tetragonal (P42/nmc) phase of ZrO₂ doped with Er on 6.25% of cation sites, with 1.56% of the O sites vacant for charge compensation, epitaxially strained to the (111) plane of the polar phase at 0% biaxial strain, in its own lowest-energy orientation, single Zr₃₀Er₂O₆₃ SQS; r2SCAN (remark: the same calculation in r2SCAN+rVV10 missed its lab check); direction-averaged clamped-strain static permittivity 44.8; static relative permittivity perpendicular to the film plane, strain held fixed, 4-fold axis inclined about 55° to the normal 43.4; lowest eigenvalue of the clamped static dielectric tensor 20.3; intermediate principal component of the static permittivity tensor (clamped) 56.6; largest principal static dielectric constant at fixed strain 57.6
Si(100)-(2×1), with one H on each dimer atom, etch step (*Si)2SiCl2 + Cl(g) → (*Si)SiCl3 + *Si• (Cl• breaking the Si-Si back bond; once the site has reacted with 1 HCl), 1.18 nm² cell; r²SCAN+rVV10 (remark: this method missed its lab check on barriers; no saddle was found; semilocal DFT tends to lower or remove radicals' barriers; the barrier from the intact adsorbed state is unknown; the path was followed in a higher electronic state); ΔE‡ relative to the initial state 0.00 eV
hydroxylated m-ZrO₂(1̄11), bridging OH coverage 4.5 nm⁻², reaction HfCpCl3 → Hf(C5H5)Cl2* + Cl* (HfCpCl3 = trichloro(cyclopentadienyl)hafnium), surface cell area 1.33 nm²; optB88-vdW//r²SCAN+rVV10 (remark: not checked against measurements); ΔE_rxn (separated reactants → adsorbed products) -2.90 eV
α-cristobalite SiO₂(101) slab terminated by 2.4 Me3SiO and 2.4 OH groups per nm² of surface, C atom (in C3H6O; bonded to O and 2 C, and to C of the surface) of reacted acetone (turned into C4H9O (with CH3 from the slab, on Si)), surface coverage 0.61 nm⁻²; HSE06 ΔSCF on r²SCAN+rVV10 geometries (remark: not checked against measurements; one of several forms of this termination; other products may be lower); core-level C 1s binding-energy shift (relative to C bonded to O and 2 C in gaseous acetone) -2.57 eV
Ru (elemental ruthenium), diffusion of interstitial F, path: the lowest for long-range travel along one line; RPBE; Em 0.46 eV
B2 MgAg (space group Pm-3m), r2SCAN structure; LAK + Boltzmann transport with a constant relaxation time (remark: the same calculation in r2SCAN missed its lab check on Hall coefficients for a constant mean free path); weak-field ordinary Hall coefficient at 295 K -0.028 ×10⁻¹⁰ m³/C
gas-phase dissociative electron attachment e⁻ + Si(OH)2(OMe) → Si(OH)(OMe) + OH⁻; PBE0-D3(BJ)//ωB97X-D3(BJ) (remark: not checked against measurements); thermochemical onset at 0 K 1.84 eV
bare TiN(100), reaction Hf(NEtMe)4 → Hf(NEtMe)3* + NEtMe* (Hf(NEtMe)4 = tetrakis(ethylmethylamido)hafnium), 1.16 nm² cell, gas at 10 Pa; transition-state theory on rev-vdW-DF2//r²SCAN+rVV10 (remark: this method missed its lab check on sticking probabilities; crowded by its periodic images; with estimated vibrations); lg(k/s⁻¹) for the reaction starting from the adsorbed state, 250 °C 0.7
non-crystalline InGaZnO₄, Ga atom (with a share of the trapped electrons; neighbours O at 1.85, 1.86 and 1.93 Å; nearest metal Zn at 2.55 Å; 3.03 Å from the defect) at interstitial H (charge -1; as a hydroxyl; nearest metals Zn at 2.5 Å, Zn at 2.5 Å, Ga at 2.7 Å, In at 2.9 Å and Ga at 3.0 Å); LAK ΔSCF on r²SCAN geometries (remark: not checked against measurements; a learned potential made the glass; it may ionize in a larger cell; metals trap two of the electrons, and in HSE06 such forms are almost never as stable as charge +1; without the cell's charged background, about 0.2 eV higher per unit of positive charge); Ga 2p core-level binding energy shift relative to the Ga average in the defect-free film -1.13 eV
surface reaction SiBrCl₂_ads → SiCl₂_ads + Br_ads on C54-type TiSi₂(131) terminated by both Si and Ti atoms (axis convention a < b < c); harmonic transition-state theory on r²SCAN+rVV10//rev-vdW-DF2 (remark: the same calculation in rev-vdW-DF2 missed its lab check on barriers); log10 k_fwd (s⁻¹) at 200 °C 12.1; log10 k_fwd (s⁻¹) at 300 °C 12.2; log10 k_fwd (s⁻¹) at 400 °C 12.3; base-10 logarithm of the per-site reverse rate constant in s⁻¹ at 300 °C and unit coverages 0.8
gas-phase dissociation Se(OH)(OMe) → Se(OH) + OCH3; B2GP-PLYP-D3(BJ)//ωB97X-D3(BJ) (remark: not checked against measurements); BDE at 0 K 2.41 eV
the reaction SiH3F* → SiH2F* + H* on Mo/Si-terminated tetragonal MoSi2(110); RPBE//rev-vdW-DF2 (remark: it probably has a faster way to split); activation barrier relative to the adsorbed reactant 0.04 eV; saddle-point energy with respect to the gaseous reactant -0.64 eV
isolated neutral N–Ne diatomic system, lowest electronic state found, relative to the separated-atom limit; scalar-relativistic ωB97M-V (remark: not checked against measurements); pair potential V(r) at r = 1.3 Å 5.706 eV; pair potential V(r) at r = 1.4 Å 4.615 eV; pair potential V(r) at r = 1.5 Å 3.910 eV; pair potential V(r) at r = 1.6 Å 2.787 eV; pair potential V(r) at r = 1.8 Å 1.294 eV; pair potential V(r) at r = 2 Å 0.585 eV
NH₂* -> NH* + H* on δ-Ni₂Si(100) with Ni termination, in the b < a < c setting; harmonic transition-state theory on RPBE//rev-vdW-DF2; log10 k_fwd (s⁻¹) at 200 °C -2.8; log10 k_fwd (s⁻¹) at 300 °C 0.0; log10 k_fwd (s⁻¹) at 400 °C 1.9; base-10 logarithm of the per-site reverse rate constant in s⁻¹ at 300 °C and unit coverages 4.4
atomic H adsorbed on Rh(111) precovered with 15.9 Si per nm², 1.57 nm² cell; rev-vdW-DF2 (remark: this method missed its lab check on clean surfaces); formation energy relative to H₂(g) -0.03 eV
β-ZrF₄ (100) facet, ligand transfer F* + TiCl4 → Cl* + TiFCl3, which hands Cl to a top Zr atom (originally bonded to 6 F), 1.54 nm² supercell; HSE06-D3(BJ)//r²SCAN+rVV10 (remark: not checked against measurements); energy of adsorption before the reaction step (negative if bound) -0.92 eV; ΔEr from isolated reactants to desorbed products 0.04 eV; reaction energy before product desorption, relative to the separated reactants -0.54 eV; energy change on desorption of the gaseous product 0.58 eV
amorphous Al2O3 with 7.2 OH per nm², band of the antisymmetric Si-C stretch of CH3 bonded to Si (mixed with the rock of CH3 bonded to Si; 2 modes per cell) at the reacting site after the step O-H* + SiMe3(NMe2) → O-SiMe3* + HNMe2, 1.1 nm² cell; r²SCAN+rVV10 (remark: such values missed their lab check in r2SCAN+rVV10; one small patch, and a learned potential made the glass; the product may have lower forms); harmonic vibrational frequency of the band's lowest mode 679 cm⁻¹; highest harmonic frequency in the band 685 cm⁻¹
polar orthorhombic (Pca21) HfO2 with Ba on 6.25% of the cation sites and compensating vacancies on 3.12% of the O sites, stress-free, one quasi-random Hf30Ba2O62 cell, lowest unconstrained path found for polarization reversal in 32 formula units; HSE06 on r²SCAN+rVV10 geometries (remark: not checked against measurements); activation barrier for ferroelectric switching 33.1 meV per formula unit
amorphous Si3N4 with 4.3 NH2 and 4.3 NH per nm², reaction [C2H4S2]H* + MoCl5 → [C2H4S2]MoCl4* + HCl at a full inhibitor layer of 1,2-ethanedithiol (bound by ethanedithiol + NH2* → C2H5S2* + NH3; 3.4 per nm²), less one molecule per cell,, 1.16 nm² cell, gas at 10 Pa; transition-state theory on rev-vdW-DF2//r²SCAN+rVV10 (remark: not checked against measurements; its edge-sharing tetrahedra may be unusually reactive; one patch of a glass that a learned potential made; the reference layer relaxed to a lower form; the slab has a lower form; with estimated vibrations); activation energy for reaction out of the adsorbed state from the Arrhenius equation at 400 °C 0.68 eV; lg(k/s⁻¹) for the reaction starting from the adsorbed state, 400 °C 8.1; log10 of the reverse rate constant in s⁻¹ at 400 °C 10.1; log10 of the reactive sticking probability at 400 °C -1.0
amorphous indium gallium zinc oxide with an atomic ratio of In:Ga:Zn = 1:3:2, In atom (bonded to 5 O at 2.06 to 2.55 Å), defect-free, melt-quenched sample 3; r²SCAN with semicore states (remark: such values missed their lab check, which had only other elements; a learned potential made the glass; the sign means little, as η is near 1); nuclear quadrupole interaction constant C_Q(¹¹⁵In) 274 MHz
amorphous indium zinc oxide with an atomic In:Zn ratio of 1:5, Zn atom (bonded to 4 O; 3.57 Å from the defect) at interstitial H (charge -1; as H on metal; nearest metals Zn at 1.7 Å, Zn at 1.9 Å, Zn at 2.3 Å, Zn at 2.6 Å and Zn at 3.1 Å); r2SCAN (remark: not checked against measurements; a learned potential made the glass; usually not the lowest form at this charge; without the cell's charged background, about 0.2 eV higher per unit of positive charge; with the core hole its sign may differ); initial-state chemical shift of the Zn 1s binding energy from its mean in the defect-free film -0.23 eV; change in the atom's initial-state Zn 1s binding energy on introducing the defect -0.10 eV
non-crystalline Ga₂O₃, Ga atom (neighbours O at 1.81, 1.84, 1.86 and 1.95 Å; H at 1.94 Å; nearest metal Ga at 3.18 Å; 1.94 Å from the defect) at interstitial H (charge 0; as H on metal; nearest metals Ga at 1.8 Å, Ga at 1.9 Å, Ga at 2.4 Å, Ga at 2.9 Å and Ga at 3.0 Å); r2SCAN (remark: a learned potential made the glass; the structure isn't a minimum in HSE06; this form is never the stable one in HSE06); l = 0 component of the spin population in the atom's PAW augmentation sphere -0.002 electrons; atomic p spin population (PAW sphere) -0.002 electrons; local d spin magnetization in the PAW sphere 0.006 electrons
BPSG oxide with atomic ratios B/Si = 3/14 and P/Si = 2/14 (simulation cell Si₂₈B₆P₄O₇₅), reaction Si-O + NH3 → Si-NH2 + H-O of one molecule with one Si-O bond, for one representative 1.61 Å Si–O bond, attacked Si coordinated by 4 O, leaving O by 2 Si, Si–O–Si angle 139°; r²SCAN on r²SCAN+rVV10 geometries (remark: barely checked against measurements; the glass is a bond-switching model; probably about 0.2 eV too low, to judge by coupled cluster on molecules; a higher saddle may lie on the way); reaction barrier measured from the free molecule and the empty glass 1.81 eV; ΔE‡ relative to the molecule's lowest minimum beside the bond 2.08 eV
a-HfO₂ slab with 6.7 surface OH per nm², reaction Ru(PhEt)(Et-chd) → Ru(PhEt)* + Et-chd (Ru(PhEt)(Et-chd) = (1-ethyl-1,4-cyclohexadiene)(ethylbenzene)ruthenium), surface cell area 1.19 nm²; r²SCAN+rVV10 (remark: not checked against measurements; one patch of a glass that a learned potential made); ΔE_rxn (separated reactants → adsorbed products) 0.40 eV; overall energy change of reaction from isolated reactants to isolated products 1.25 eV; gaseous product desorption energy 0.85 eV
a single Co adatom on Cu(100); transition-state theory on r²SCAN+rVV10 (remark: this method missed its lab check on barriers); per-path rate constant for hopping in the lowest-barrier direction at 25 °C 110 s⁻¹; per-path rate constant for hopping in the lowest-barrier direction at 100 °C 14000 s⁻¹; per-path rate constant for hopping in the lowest-barrier direction at 250 °C 3.6e+06 s⁻¹; per-path rate constant for hopping in the lowest-barrier direction at 400 °C 7.9e+07 s⁻¹
an isolated pair of neutral Co and Tc atoms, lowest electronic state found, spin-unrestricted; scalar-relativistic CCSD(T) (remark: unlike r2SCAN's); net number of unpaired electrons at 0.35 Å 0.00; net number of unpaired electrons at 1.6 Å 0.00
amorphous indium gallium zinc oxide with an atomic ratio of In:Ga:Zn = 1:2:1, Ga atom (bonded to 4 O; 2.92 Å from the defect) at an O vacancy holding two H (charge 0; as two H on metals; the missing O was bonded to 1 In, 2 Ga and 1 Zn; nearest metals Zn at 1.9 Å, Ga at 2.0 Å, In at 2.2 Å, Ga at 3.0 Å and Ga at 3.2 Å); r2SCAN (remark: such values missed their lab check; a learned potential made the glass; includes a lasting rearrangement of the glass); C_Q (e²qQ/h) of ⁷¹Ga 14.4 MHz; electric field gradient asymmetry parameter 0.85
the gas-phase ligand exchange Rh(CH2CHCH2)3 + BH3 → RhH(CH2CHCH2)2 + BH2CH2CHCH2; ωB97X-D3(BJ); reaction entropy change ΔS at 298 K and a pressure of 1 bar 48.9 J/(mol K); zero-point vibrational energy contribution to the heat of reaction 2.4 kJ/mol
atomic Br adsorbed on bare Mo(110), coverage 0.89 per nm²; r²SCAN+rVV10; shortest Br(adsorbate)-Mo(surface) bond length 2.65 angstrom
short-circuited TaC(111)/Hf₀.₅Zr₀.₅O₂(001)/TaC(111) capacitor with a polar Pca2_1 film and C-terminated electrodes, 8 cation planes thick, ordered alloy, rock-salt TaC strained to fit the film, single domain, polarization counted from cubic fluorite, at the interface that the polarization points away from; r²SCAN+rVV10 (remark: not checked against measurements; an electrode reconstructed; an interface reacted); area-normalised count of contacts from film hafnium to electrode carbon 6.3 per nm²; smallest interatomic separation between film-side Hf and electrode-side C 2.20 angstrom; average Hf(film)–C(electrode) contact distance 2.49 angstrom; area-normalised count of contacts from film zirconium to electrode carbon 7.6 per nm²; smallest interatomic separation between film-side Zr and electrode-side C 2.22 angstrom; average Zr(film)–C(electrode) contact distance 2.56 angstrom
gas-phase reaction [AlMe2(OiPr)]2 → 2 AlMe2(OiPr); a collision-limit estimate on PBE0-D3(BJ) (remark: not checked against measurements); upper-bound log10 k(p→∞) at 200 °C, with k in s⁻¹ -6.8; upper-bound log10 k(p→∞) at 300 °C, with k in s⁻¹ -2.1; upper-bound log10 k(p→∞) at 400 °C, with k in s⁻¹ 1.2
Au (space group Fm-3m), jump of one solute Fe atom into a neighboring Au vacancy, 2.92 Å jump with fractional vector 0, 0.5, 0.5; PBEsol (remark: not checked against measurements); migration barrier 0.73 eV